{"formula": "Si(100)-2×1 with the dangling bond of every dimer atom saturated by one Cl", "case": "etch step (*Si)2(*SiCl)Si• + CHF3(g) → (*Si)2(*SiCl)SiF + CHF2(g) (the dangling bond taking F from CHF3), 1.18 nm² cell", "xc": "transition-state theory on rev-vdW-DF2//r2SCAN+rVV10", "remark": "r2SCAN+rVV10 missed its lab check on barriers; semilocal DFT tends to lower or remove radicals' barriers", "log10 of the rate of crossing the barrier in s⁻¹ (from the gas at 1 Torr, per free site, 25 °C)": -7.0, "log10 of the rate of crossing the barrier in s⁻¹ (from the gas at 1 Torr, per free site, 250 °C)": -2.8, "log10 of the rate of crossing the barrier in s⁻¹ (from the gas at 1 Torr, per free site, 600 °C)": -0.3, "log10 of the rate constant of crossing the barrier in s⁻¹ (from the adsorbed state, 25 °C)": 0.9, "log10 of the rate constant of crossing the barrier in s⁻¹ (from the adsorbed state, 250 °C)": 6.0}
{"formula": "β-Si3N4(0001) with 6.0 NH2 and 6.0 NH per nm²", "case": "etch step (*N)2(*NH)SiH + H2O(g) → (*N)2SiH(OH)···*NH2 (H2O adding across the Si-N back bond (to *NH)), 1.50 nm² cell", "xc": "transition-state theory on r2SCAN+rVV10", "remark": "this method missed its lab check on barriers", "log10 of the rate of crossing the barrier in s⁻¹ (from the gas at 1 Torr, per free site, 25 °C)": -16.3, "log10 of the rate of crossing the barrier in s⁻¹ (from the gas at 1 Torr, per free site, 250 °C)": -8.5, "log10 of the rate of crossing the barrier in s⁻¹ (from the gas at 1 Torr, per free site, 600 °C)": -4.3, "log10 of the rate constant of crossing the barrier in s⁻¹ (from the adsorbed state, 25 °C)": -12.9, "log10 of the rate constant of crossing the barrier in s⁻¹ (from the adsorbed state, 250 °C)": -2.4, "log10 of the rate constant of crossing the barrier in s⁻¹ (from the adsorbed state, 600 °C)": 3.2}
{"formula": "H-terminated Si(001)-(2×1) with a subsurface C neighbour (one atom, just below the reaction site)", "case": "reaction BH3(g) + H* → BH2* + H2(g) (exchange with a surface group; the two bonds swap partners) at a surface Si atom, 2.36 nm² cell", "xc": "transition-state theory on ωB97M-V//r2SCAN+rVV10", "remark": "not checked against measurements; a barrierless path may exist; a higher saddle may lie on the way; the saddle covers only a later part of the step; the saddle may be that of another motion", "log10 of the rate of crossing the barrier in s⁻¹ (from the gas at 1 Torr, per free site, 400 °C)": 4.6, "log10 of the rate of crossing the barrier in s⁻¹ (from the gas at 1 Torr, per free site, 600 °C)": 4.8}
{"formula": "amorphous SiO2 surface with 4.1 OH nm⁻²", "case": "etch step (*O)SiF3 + HF(g) → *OH + SiF4(g) (HF breaking the last Si-O back bond, with a neighbouring group of the surface as the proton's relay; once the site has reacted with 2 HF), at a site where one Si atom starts bonded to F at 1.56, F at 1.57, F at 1.57, O at 1.60 Å, 1.45 nm² cell", "xc": "transition-state theory on rev-vdW-DF2//r2SCAN+rVV10", "remark": "r2SCAN+rVV10 missed its lab check on barriers; a lower path may exist; one patch of a glass that a learned potential made; one site of one small amorphous model; the surface is metastable, as it has a lower form", "log10 of the rate of crossing the barrier in s⁻¹ (from the gas at 1 Torr, per free site, 25 °C)": -2.0, "log10 of the rate of crossing the barrier in s⁻¹ (from the gas at 1 Torr, per free site, 250 °C)": -0.6, "log10 of the rate of crossing the barrier in s⁻¹ (from the gas at 1 Torr, per free site, 600 °C)": 0.2, "log10 of the rate constant of crossing the barrier in s⁻¹ (from the adsorbed state, 25 °C)": -1.0, "log10 of the rate constant of crossing the barrier in s⁻¹ (from the adsorbed state, 250 °C)": 4.2, "log10 of the rate constant of crossing the barrier in s⁻¹ (from the adsorbed state, 600 °C)": 7.0}
{"formula": "Cl-covered Si(001)-2×1", "case": "reaction GeH2(g) + Cl* → GeH2Cl* (insertion in a surface bond) at a surface Ge atom next to Si, 2.36 nm² cell", "xc": "transition-state theory on RPBE//r2SCAN+rVV10", "remark": "not checked against measurements; a barrierless path may exist", "log10 of the rate of crossing the barrier in s⁻¹ (from the gas at 1 Torr, per free site, 400 °C)": -0.8, "log10 of the rate of crossing the barrier in s⁻¹ (from the gas at 1 Torr, per free site, 600 °C)": -0.2, "log10 of the rate of crossing the barrier in s⁻¹ (from the gas at 1 Torr, per free site, 800 °C)": 0.2, "log10 of the rate of crossing the barrier in s⁻¹ (from the gas at 1 Torr, per free site, 1000 °C)": 0.5}
{"formula": "amorphous HfO2 with 6.7 F per nm²", "case": "ligand transfer F* + HCOOH → HCOO* + HF, which hands HCOO to a top Hf atom (originally bonded to 5 F and 1 O), 1.19 nm² cell", "xc": "transition-state theory on HSE06-D3(BJ)//r2SCAN+rVV10", "remark": "r2SCAN+rVV10 missed its lab check on barriers; a lower path may exist; one patch of a glass that a learned potential made; the barrier may be largely the molecule's release from another site; the products lie above the transition state; the surface is metastable, as it has a lower form", "log10 of the rate of crossing the barrier in s⁻¹ (from the gas at 1 Torr, per free site, 350 °C)": 2.4, "log10 of the rate constant of crossing the barrier in s⁻¹ (from the adsorbed state, 150 °C)": -0.9, "log10 of the rate constant of crossing the barrier in s⁻¹ (from the adsorbed state, 250 °C)": 1.7, "log10 of the rate constant of crossing the barrier in s⁻¹ (from the adsorbed state, 350 °C)": 3.5}
{"formula": "bare (100)-oriented MgO substrate", "case": "etch step CH3Cl(g) → CH3 (on 1 O) + Cl (on 1 Mg) (CH3Cl breaking its C-Cl bond), 1.41 nm² cell", "xc": "transition-state theory on rev-vdW-DF2//r2SCAN+rVV10", "remark": "not checked against measurements", "log10 of the rate of crossing the barrier in s⁻¹ (from the gas at 1 Torr, per free site, 25 °C)": -21.3, "log10 of the rate of crossing the barrier in s⁻¹ (from the gas at 1 Torr, per free site, 250 °C)": -10.9, "log10 of the rate of crossing the barrier in s⁻¹ (from the gas at 1 Torr, per free site, 600 °C)": -5.2, "log10 of the rate constant of crossing the barrier in s⁻¹ (from the adsorbed state, 25 °C)": -16.0, "log10 of the rate constant of crossing the barrier in s⁻¹ (from the adsorbed state, 250 °C)": -3.8, "log10 of the rate constant of crossing the barrier in s⁻¹ (from the adsorbed state, 600 °C)": 2.7}
{"formula": "otherwise Cl-terminated Ge(001)-(2×1)", "case": "reaction Si2H6(g) → Si2H5* + H* (dissociative adsorption) at the two atoms of one dimer (bare Ge and bare Ge), 2.56 nm² cell", "xc": "transition-state theory on HSE06-D3(BJ)//r2SCAN+rVV10 with a ωB97M-V cluster correction", "remark": "r2SCAN+rVV10 missed its lab check on barriers", "log10 of the rate of crossing the barrier in s⁻¹ (from the gas at 1 Torr, per free site, 300 °C)": 1.7, "log10 of the rate of crossing the barrier in s⁻¹ (from the gas at 1 Torr, per free site, 400 °C)": 1.7, "log10 of the rate of crossing the barrier in s⁻¹ (from the gas at 1 Torr, per free site, 500 °C)": 1.7, "log10 of the rate constant of crossing the barrier in s⁻¹ (from the adsorbed state, 300 °C)": 4.6, "log10 of the rate constant of crossing the barrier in s⁻¹ (from the adsorbed state, 400 °C)": 5.9, "log10 of the rate constant of crossing the barrier in s⁻¹ (from the adsorbed state, 500 °C)": 6.8}
{"formula": "bare GaN(10-10)", "case": "etch step NF3(g) → 3 F (each on 1 Ga) + N (on 1 N), which frees N2 (NF3 breaking its N-F bond), 0.99 nm² cell", "xc": "transition-state theory on HSE06-D3(BJ)//r2SCAN+rVV10", "remark": "not checked against measurements", "log10 of the rate of crossing the barrier in s⁻¹ (from the gas at 1 Torr, per free site, 25 °C)": 0.2, "log10 of the rate of crossing the barrier in s⁻¹ (from the gas at 1 Torr, per free site, 250 °C)": 1.1, "log10 of the rate of crossing the barrier in s⁻¹ (from the gas at 1 Torr, per free site, 600 °C)": 1.9, "log10 of the rate constant of crossing the barrier in s⁻¹ (from the adsorbed state, 25 °C)": 6.7, "log10 of the rate constant of crossing the barrier in s⁻¹ (from the adsorbed state, 250 °C)": 9.4, "log10 of the rate constant of crossing the barrier in s⁻¹ (from the adsorbed state, 600 °C)": 11.0}
{"formula": "clean, fully strained Ge0.875Sn0.125(001)-2×1, lattice-matched in plane to Ge (strain −1.9%)", "case": "reaction SiH4(g) → SiH3* + H* (dissociative adsorption) at the two atoms of one dimer (bare Ge and bare Ge), 2.56 nm² cell", "xc": "transition-state theory on rev-vdW-DF2//r2SCAN+rVV10", "remark": "r2SCAN+rVV10 missed its lab check on barriers; one random arrangement of the alloy", "log10 of the rate of crossing the barrier in s⁻¹ (from the gas at 1 Torr, per free site, 300 °C)": -0.9, "log10 of the rate of crossing the barrier in s⁻¹ (from the gas at 1 Torr, per free site, 400 °C)": -0.3, "log10 of the rate of crossing the barrier in s⁻¹ (from the gas at 1 Torr, per free site, 500 °C)": 0.2, "log10 of the rate constant of crossing the barrier in s⁻¹ (from the adsorbed state, 300 °C)": 6.3, "log10 of the rate constant of crossing the barrier in s⁻¹ (from the adsorbed state, 400 °C)": 7.2, "log10 of the rate constant of crossing the barrier in s⁻¹ (from the adsorbed state, 500 °C)": 7.8}
{"formula": "clean Si(001)-(2×1) with one top-layer As neighbour that is not bonded to the reaction site, at the nearest like site", "case": "reaction SiH2Cl2(g) → SiHCl2* + H* (dissociative adsorption) at the two atoms of one dimer (bare Si and bare Si), 2.36 nm² cell", "xc": "transition-state theory on HSE06-D3(BJ)//r2SCAN+rVV10", "remark": "r2SCAN+rVV10 missed its lab check on barriers", "log10 of the rate of crossing the barrier in s⁻¹ (from the gas at 1 Torr, per free site, 400 °C)": 3.5, "log10 of the rate of crossing the barrier in s⁻¹ (from the gas at 1 Torr, per free site, 600 °C)": 3.0, "log10 of the rate of crossing the barrier in s⁻¹ (from the gas at 1 Torr, per free site, 800 °C)": 2.8, "log10 of the rate of crossing the barrier in s⁻¹ (from the gas at 1 Torr, per free site, 1000 °C)": 2.6, "log10 of the rate constant of crossing the barrier in s⁻¹ (from the adsorbed state, 400 °C)": 11.0, "log10 of the rate constant of crossing the barrier in s⁻¹ (from the adsorbed state, 600 °C)": 11.2}